PW6B95-D3(BJ)//ωB97X-D3(BJ) run on gas-phase reaction Ga(C2H5)3 + CH3SH → Ga(C2H5)2(CH3S) + C2H6 (remark: the same calculation in ωB97M-V missed its lab check on activation energies) finished: enthalpy of the singlet transition state relative to the separated reactants at 298 K = 29.3 kJ mol⁻¹
ωB97M-V//ωB97X-D3(BJ) run on gas-phase reaction MoO2(CH3O)Cl + CH3OH → MoO2(CH3O)2 + HCl (remark: this method missed its lab check on activation energies) finished: enthalpy of the singlet transition state relative to the separated reactants at 298 K = 22.6 kJ mol⁻¹
r²SCAN-D4//ωB97X-D3(BJ) run on gas-phase reaction Hf(OH)2I2 + H2O → Hf(OH)3I + HI (remark: the same calculation in ωB97M-V missed its lab check on activation energies; the saddle lies below the separated products) finished: enthalpy of the singlet transition state relative to the separated reactants at 298 K = 10.8 kJ mol⁻¹
r²SCAN-D4//ωB97X-D3(BJ) run on WO2Cl2 + Si2Cl6 → WO2(SiCl3)Cl + SiCl4 (silylation, gas phase) (remark: not checked against measurements) finished: enthalpy of the singlet transition state relative to the separated reactants at 298 K = 229.2 kJ mol⁻¹
PW6B95-D3(BJ)//ωB97X-D3(BJ) run on gas-phase reaction Mo(MeCp)(CO)2(NO) + SiH(OSiH3)3 → MoH(CO)2(NO) + Si(OSiH3)3(cyclo[C(CH3)CHCHCHCH]), second reactant: a molecular model of a hydride; surface modeled: silica (remark: not checked against measurements; the saddle lies below the separated products) finished: enthalpy of the singlet transition state relative to the separated reactants at 298 K = 210.9 kJ mol⁻¹
PBE0-D3(BJ)//ωB97X-D3(BJ) run on the gas-phase ligand exchange Sn(N(CH3)2)4 + Zn(C2H5)2 → Sn(N(CH3)2)3(C2H5) + Zn(N(CH3)2)(C2H5) (remark: not checked against measurements) finished: enthalpy of the singlet transition state relative to the separated reactants at 298 K = -14.4 kJ mol⁻¹
r²SCAN-D4//ωB97X-D3(BJ) run on gas-phase oxygen transfer Ir(Me-amd)(CO) + N2O → IrO(Me-amd)(CO) + N2, Me-amd: N,N'-dimethylacetamidinate (remark: the same calculation in ωB97M-V missed its lab check on activation energies; strong spin-orbit coupling is left out; a far lower saddle may exist) finished: enthalpy of the singlet transition state relative to the separated reactants at 298 K = -34.3 kJ mol⁻¹
ωB97M-V//ωB97X-D3(BJ) run on bimolecular gas-phase exchange InCl3 + SiH2I2 → InCl2I + SiH2ClI (remark: not checked against measurements) finished: enthalpy of the singlet transition state relative to the separated reactants at 298 K = 23.0 kJ mol⁻¹